Calculated properties

DFT (PBEsol) gives tetragonal Sn2Mn2Lu in I4/mmm (remark: not the ground state) a density ρ of 8.599 g/cm³, an avg. NN distance rNN of 2.721 Å, an a-axis length of 4.161 Å, a cell length c of 11.65 Å and an average distance from the Lu site to its 16 nearest neighbors of 3.413 Å.
HSE06 hybrid DFT predicts that orthorhombic Ni3Ti3Ge2Si in Imm2 (lattice fixed to that of Ti3Pt3Ge2Si) has a calculated minimum direct band gap of 0.934 eV.
MACE-MPA-0 (machine-learned potential) gives orthorhombic NbTaAl2O8 in Pnc2 (pressurized to 12 GPa) a cell volume per atom of 10 Å3/atom.
mBJ gives orthorhombic NbKO3 in Amm2 ([001], [100] shear strain component = +4.5%) (remark: doubtful: the cells may differ in a second way, such as a distortion that only some of them made, so their differences needn't come from the stated change) a conduction-band effective mass of 0.73 m0.
PET-MAD-S 1.6 (machine-learned potential) gives tetragonal Pd3V2 in I4/mmm (under uniaxial strain of -1.5% in the [110] direction) an elastic strain energy of 1.468 meV/atom and a σ (uniaxial, tension positive) of -2.176 GPa.
MACE-MPA-0 (machine-learned potential) predicts that trigonal Sn6Cu3Au2Co in P3m1 has a single-crystal elastic constant C44 of 31.77 GPa, a polycrystalline Poisson's ratio ν (Hill average) of 0.348, a longitudinal sound speed in the polycrystalline material of 3.521 km s⁻¹, a transverse elastic wave velocity in the polycrystal of 1.702 km s⁻¹ and a Debye temperature from elastic constants of 208.8 K.
DFT (PBEsol) gives tetragonal AlCoFe2C in P4/mmm (pressurized to 3 GPa) a (V − V0)/V0 of -1.235 %.
r2SCAN meta-GGA gives monoclinic H2V2O5 in C2/m ((001)-plane biaxial strain: -2.4%) a d_max from O to its first coordination shell of 1.750 Å and a (001) out-of-plane strain of 1.337 %.